Calculated properties

compound	space group	case	theory	remark	result
monoclinic hafnium oxide	-	vacancy–W complex (VHf–WHf), N↑ − N↓ equivalent to 0 μB at q = -2 and 1 μB at q = -3	HSE06	such energies were too low in their lab check	vertical emission energy for radiative electron capture at charge state -2 0.81 eV; E_abs for electron photoemission to the conduction band from q = -3 (vertical) 2.75 eV
gas-phase abstraction Al(CH3CH(CH3)O)(CH3)2 + Br -> Al(CH3CH(CH2)O)(CH3)2 + HBr	-	-	collision-limit rate theory on PBE0-D3(BJ)//ωB97X-D3(BJ)	no saddle was found, and the real rate may be far lower; the pair may be trapped as a complex	log10 of the upper-bound bimolecular rate constant in cm³/(molecule·s) at 100 °C (high-pressure limit) -16.2; log10 of the upper-bound bimolecular rate constant in cm³/(molecule·s) at 200 °C (high-pressure limit) -14.4; log10 of the upper-bound bimolecular rate constant in cm³/(molecule·s) at 300 °C (high-pressure limit) -13.2; log10 of the upper-bound bimolecular rate constant in cm³/(molecule·s) at 400 °C (high-pressure limit) -12.3
reaction SiH3CH3* → SiH2CH3* + H* on Si-terminated TaSi2(10-12) precovered with 7.9 CH3 per nm²	-	surface cell area 1.53 nm²	harmonic transition-state theory on rev-vdW-DF2	this method missed its lab check on clean surfaces' barriers; the layer has a lower arrangement that the search missed; the surface itself rearranges; counts from the reactant's rearranged layer; the top may be too high, as its layer is in a higher form than the reactant's; only an estimate, as no saddle converged	log10 of the probability of reaction per impinging gas molecule at 300 °C, provided the layer does not block it -5.9
interstitial O atom in the vicinity of the a-HfO2/a-InGaZn4O7 interface	-	at a depth of 2.4 Å in amorphous HfO2 from interface 1, bonded to 3 Hf + 1 O for q = +2 and to 4 Hf for q = -2	r2SCAN	one site in one model; one charge is only metastable; includes a wider rearrangement of the stack; the defect moves or rebonds away from this site; not converged with the cell's size; the same calculation in HSE06 missed its lab check	ε(0/-1) − E_VBM, a-InGaZn4O7 1.85 eV
In-Ga-Zn oxide (amorphous, 4:2:3 metal atomic ratio)	-	O atom (bonded to 2 Ga and 1 Zn; 2.67 Å from the defect) at an O vacancy with one H 2.8 Å away (charge -1; as H on metal; the missing O was bonded to 3 In; the metals nearest to the vacant site are In at 1.9 Å, In at 2.0 Å, In at 2.5 Å, In at 3.1 Å and In at 3.2 Å)	r2SCAN	such values missed their lab check; a learned potential made the glass; metals trap two of the electrons, and in HSE06 such forms are almost never as stable as charge +1	¹⁷O quadrupole coupling constant (C_Q) 5.55 MHz; quadrupolar asymmetry 0.84
SiO2/4H-SiC(1-100)	-	C vacancy (charge -2; 5.6 Å into the 4H-SiC from the interface; nearest its centre are Si at 1.2 Å, Si at 1.8 Å and Si at 1.8 Å) in a stack	PBEsol on HSE06 geometries	atoms' shifts narrowly missed their lab check; one small model of the interface	initial-state C 1s core-electron binding energy shift (ΔCEBE) induced by the defect on one atom lying 3.0 Å from its centre, the higher in value of 2 classes at that radius -0.48 eV; defect-induced initial-state C 1s binding-energy shift for one atom 3.1 Å from the defect center (lower-valued of 2 site types at that distance) -0.98 eV; mean initial-state C 1s core-electron binding energy shift (ΔCEBE) induced by the defect on 2 atoms lying 3.1 Å from its centre, the higher in value of 2 classes at that radius -0.72 eV; defect-induced initial-state C 1s binding-energy shift for one atom 3.2 Å from the defect center (lower-valued of 2 site types at that distance) -1.09 eV; mean initial-state C 1s core-electron binding energy shift (ΔCEBE) induced by the defect on 3 atoms lying 3.2 Å from its centre, the higher in value of 2 classes at that radius -1.00 eV; initial-state contribution to the defect-induced Si 2p binding-energy shift of an atom 3.5 Å from the defect's center -0.62 eV
β-ZrF4(100) plus one ZrF4 formula unit	-	reaction Zr* + PEt3(g) → Zr(PEt3)* at the added Zr atom (originally bonded to 6 F), 1.54 nm² surface cell	RPBE//r2SCAN+rVV10	not checked against measurements; a state may be metastable	reaction energy of the ligand's uptake -0.21 eV
HCO(ads) on F-precovered Ru(0001) with an F areal density of 11.8 × 10^14 cm⁻²	-	surface cell area 1.02 nm²	r2SCAN+rVV10//rev-vdW-DF2	the same calculation in rev-vdW-DF2 missed its lab check on clean surfaces	ΔEf (vs. CH4(g), H2O(g), H2(g)) 2.13 eV
N at the coincidence interface of Rh(111) with β-Si3N4(0001)	-	one solute atom per 1.56 nm², matched at 25:3 surface cells, rotated by 30°, Si3N4 strained by 2% and 2%	RPBE	the same calculation in r2SCAN missed its lab check; an idealized interface, with no sites tried inside the Si3N4; the fracture surfaces are metastable; includes a transfer of charge that parted faces wouldn't have	Rice-Wang ΔW_sep per solute, solute retained on the cleaved Si3N4 surface (< 0 embrittling) 0.52 eV
gallium phosphide	-	Ni substituting for Ga (NiGa), N↑ − N↓ equivalent to 3 μB at q = 0 and 2 μB at q = -1	HSE06	-	configuration coordinate displacement ΔQ for the 0/-1 transition 1.84 amu^½ Å; maximum ionic displacement between the 0 and -1 charge states 0.15 angstrom
clean (110) surface of tantalum	-	reacted Ru(EtCp)2 (split into C14H17Ru (on Ta) and H (on Ta)), adsorbed at a surface density of 0.81 × 10¹⁴ per cm²	r2SCAN on r2SCAN+rVV10 geometries	other products may be lower	work function Φ of the adsorbate/substrate system 3.45 eV
In-Ga-Zn oxide (amorphous, 2:3:1 metal atomic ratio)	-	O atom (neighbours Ga at 1.88 Å (which has 5 O), Ga at 1.89 Å (4 O), Zn at 2.10 Å (4 O), Zn at 2.12 Å (6 O)), quenched sample no. 1, free of defects, convolved with a 1 eV broadening function, energies calibrated on the observed peak of ZnO	LAK with a full core hole on r2SCAN geometries	not checked against measurements; a learned potential made the glass	σ_peak (O K-edge absorption, 1st of 4 peaks) 0.90 Mb; σ_abs at O K-edge peak 2 of 4 0.75 Mb; photoabsorption cross-section σ at the 3rd of 4 O K-edge peaks 0.92 Mb; maximum cross-section of the 4th of 4 peaks in the O K-edge absorption spectrum 0.39 Mb
amorphous ZrO2 on an amorphous Al2O3 substrate	-	O atom (bonded to 3 Al at 1.76 to 1.90 Å; 2.6 Å from the defect's centre; 3.0 Å into the amorphous Al2O3 from the interface) at interstitial H (charge -1; 3.1 Å into the amorphous Al2O3 from the interface) in a stack	r2SCAN ΔSCF on HSE06 geometries	atoms' shifts narrowly missed their lab check; one small model of the interface; includes a wider rearrangement of the stack	defect-induced shift in the O 1s binding energy of the same atom -0.65 eV
reaction Co(acac)3* → Co(CH3C(O)CC(CH3)O)(acac)2* + H* on Co/Si-terminated CoSi2(110)	-	acac: acetylacetonate	harmonic transition-state theory on RPBE//rev-vdW-DF2	-	300 °C reverse rate constant per site at unit coverages, log10(k/s⁻¹) -3.7; log10 of the reactive sticking probability at 300 °C -30.6
near-interface V_Ga at SiO2/GaN(1-100)	-	depth 1.5 Å in GaN from interface 2, 4 N nearest neighbours	HISS	one site in one model; the same calculation in HSE06 missed its lab check	defect effective U parameter centered on charge state -1 0.40 eV
the reaction Cu(hfac)2(g) + 7/3 Al(C2H5)3(g) → CuAl2(s) + 1/3 Al(C2H5)2(hfac)(g) + CF2CCHCCF(g) + 19/3 C2H4(g) + 10/3 CO(g) + 7 HF(g)	-	hfac: hexafluoroacetylacetonate	ωB97M-V with measured sublimation enthalpies and rev-vdW-DF2's formation energy of the solid	this method missed its lab check	ΔH_rxn(298 K) 7.72 eV
amorphous In-Ga-Zn oxide (In:Ga:Zn = 1:1:2)	-	Ga atom (bonded to 4 O at 1.80 to 1.91 Å), defect-free, quenched sample 7	r2SCAN	such values missed their lab check; a learned potential made the glass; the sign means little, as η is near 1	⁷¹Ga quadrupolar coupling constant C_Q -18.7 MHz; quadrupolar asymmetry 0.96
hexagonal La2O3(0001) hydroxylated to 10.0 OH groups per nm²	-	band of the O-H stretch of weakly hydrogen-bonded OH bonded to three La (the lower in wavenumber of 2 such; one mode per cell) at the reacting site before the step O-H* + HfCl4 → O-HfCl3* + HCl, cell area 1.2 nm²	PBEsol	not checked against measurements; one of several forms of this termination	IIR per cell (E ⊥ surface) 4.6 km/mol
the gas-phase dissociation BMe3(NHMe2) → BMe3 + HNMe2	-	-	PBE0-D3(BJ)//ωB97X-D3(BJ)	not checked against measurements	bond dissociation energy (BDE) at 0 K 0.74 eV
NH2-, OH- and NH-terminated amorphous Si2N2O (1.7, 3.4 and 3.4 per nm², respectively)	-	C atom (in C2HF3O2; bonded to 3 F and C) of reacted CF3COOH (inserted into a surface Si-N bond), adsorbed at a surface density of 0.85 × 10¹⁴ per cm²	HSE06 ΔSCF on r2SCAN+rVV10 geometries	its lab check passed, but had no case like this; one small patch, and a learned potential made the glass; the surface is metastable, as it has a lower form; other products may be lower	EB(C 1s) (adsorbate-free surface E_vac = 0, calibrated to one experimental line) 297.51 eV
amorphous InGaZnO4 (cooled at 270 K/ps)	-	O atom (neighbours Ga at 1.85 Å (which has 4 O), Ga at 2.01 Å (5 O), In at 2.08 Å (5 O)), defect-free, quenched sample 8, 1 eV broadening, energy scale calibrated to ZnO's measured peak	r2SCAN with a full core hole	not checked against measurements; a learned potential made the glass	σ_peak (O K-edge absorption, 1st of 2 peaks) 1.33 Mb; σ_abs at O K-edge peak 2 of 2 0.45 Mb
gaseous AlHEt	-	name: ethylhydridoaluminium	G0W0@ωB97X-D3(BJ)//ωB97X-D3(BJ)	not checked against measurements	negative of the energy of occupied level 7 relative to vacuum, counted from the highest, degenerate levels grouped 13.6 eV; negative of the energy of occupied level 8 relative to vacuum, counted from the highest, degenerate levels grouped 14.8 eV; negative of the energy of occupied level 9 relative to vacuum, counted from the highest, degenerate levels grouped 15.3 eV; negative of the energy of occupied level 10 relative to vacuum, counted from the highest, degenerate levels grouped 20.2 eV; negative of the energy of occupied level 11 relative to vacuum, counted from the highest, degenerate levels grouped 24.0 eV
monolayer MoTe2 with an adsorbed Sb_6 cluster	-	unreacted with the surface	PBEsol	the same calculation in r2SCAN+rVV10 missed its lab check; the flat form isn't level	E_upright/heaped − E_flat -1.73 eV
zircon (ZrSiO4)	-	H–vacancy complex (H_i–Vac_O), charge -2, C1 symmetry, local vibrational mode: the only one, mainly a stretch of Zr-H	HSE06 at r2SCAN's lattice	-	vibrational wavenumber in the harmonic approximation using a cell with 96 sites and a single k point 1705 cm⁻¹
indium phosphide	F-43m, #216	knocked-on phosphorus atom, PKA bonded to 4 In, 144-atom supercell, 0 K, recoil along [-0.08 -1 -0.75], 33° from the direction to a bonded neighbor, impact parameter 0.7 Å relative to the P atom 4.1 Å ahead	r2SCAN molecular dynamics	not checked against measurements; may depend on what counts as a vacant site	displacement threshold energy Ed for creating a Frenkel pair of any atom 16.4 eV
clean (110) surface of tungsten	-	band of the antisymmetric deformation of CH3 bonded to C (4 modes per cell) at the reacting site after the step Ru(dmbd)(CO)3 → Ru(dmbd)(CO)2* + CO* (dmbd = 2,3-dimethylbutadiene), cell area 1.1 nm²	r2SCAN+rVV10	such values missed their lab check in r2SCAN+rVV10; the product may have lower forms	ω_harm (lowest mode of the band) 1455 cm⁻¹; harmonic wavenumber of the highest mode in the band 1487 cm⁻¹
In-Ga-Zn oxide (amorphous, 2:1:3 metal atomic ratio)	-	nearest metal to an H on metal at an O vacancy holding one H (charge +1)	HSE06 ΔSCF on r2SCAN geometries	not checked against measurements; a learned potential made the glass	1σ of the Ga 2p CLS (N = 4 sites with Ga as that atom) 0.13 eV
clean TiN(100) slab	-	surface Ti atom (bonded to 5 N, and to W of the adsorbate; level with the adsorbate-free surface's top heavy atom) beside the adsorbed product of the step W(CO)6 → W(CO)5* + CO*, adsorbed at a surface density of 0.86 × 10¹⁴ per cm²	RPBE ΔSCF on r2SCAN+rVV10 geometries	its lab check passed, but had no case like this; the program warned about the relaxation's electronic state; its calibration, in a metal, may not carry over; the product may have lower forms	Ti 2p3/2 binding energy (referenced to the Fermi level, calibrated to one measured line) 454.97 eV
reaction Ni(tmeda)* → Ni(CH3N(CH2)CH2CH2N(CH3)CH3)* + H* on Al-terminated NiAl(100)	-	tmeda: tetramethylethylenediamine	r2SCAN+rVV10//rev-vdW-DF2	the same calculation in rev-vdW-DF2 missed its lab check; the barrier may be too low, as DFT didn't follow the whole path	activation barrier relative to the adsorbed reactant 1.22 eV
gallium arsenide	-	Nb substituting for Ga (NbGa), N↑ − N↓ equivalent to 1 μB at q = +1 and 2 μB at q = 0	DD-r2SCAN	such values missed their lab check	vertical emission energy for radiative electron capture at charge state +1 1.00 eV; E_abs for electron photoemission to the conduction band from q = 0 (vertical) 1.20 eV; vertical emission energy for recombination of a valence band hole with the defect in charge state 0 0.14 eV; vertical photoionisation energy for hole release from charge state +1 0.35 eV
interstitial O impurity in the subsurface of Rh(211) (stepped)	-	most favorable subsurface site in the top 2.15 Å for the most weakly adsorbed atom at a coverage of 5.6 O atoms per nm² (4 per supercell), the rest left on the surface	BEEF-vdW on rescaled rev-vdW-DF2 geometries	the same calculation in rev-vdW-DF2 missed its lab check on pure metals	energy relative to adsorbed O 1.91 eV
(111) face of bare silver	-	ordered monolayer of the amine C18H39N (R-NH2 → RNH2*, R = octadecyl), surface density 3.97 molecules per nm², 2 in each cell	BEEF-vdW on rev-vdW-DF2 geometries	this kind of calculation missed its lab check; such changes were mostly too negative; not every molecule is bonded to the surface	change in work function after coating (Δφ) -1.48 eV